DFT results

According to r2SCAN meta-GGA, Mn5Co8Ge3 (Cmmm) has a largest atomic moment of 3.21 μB, a magnetisation of 1.46 T, a size of the spin polarisation at Fermi level of 90 % and a lead of parallel spins over the best other order of 69 meV per magnetic atom.
According to PBEsol+DMFT at 600 K with a fixed double counting, paramagnetic, TiMnBe (Imma) (double counting: fixed, kelvin: 600) has a paramagnet's gap by DMFT of 0.0 eV, a mass enhancement by DMFT of 1.4, an electronic heat capacity coefficient γ by DMFT, per formula unit of 9.5 mJ/(mol K²), a paramagnet's largest lasting local moment along one axis by DMFT of 0.4 μB and a largest instantaneous local moment along one axis by DMFT of 2.08 μB.
According to r2SCAN+U, V3O5 (Cc) has a formation energy of -2.49 eV per atom. In the lab, V3O5 (P2/c) shows a formation enthalpy of -1933 kJ/mol (298 K).
At the r2SCAN meta-GGA level, U2Hf (P6/mmm) shows a volume of 20.9 Å³ per atom.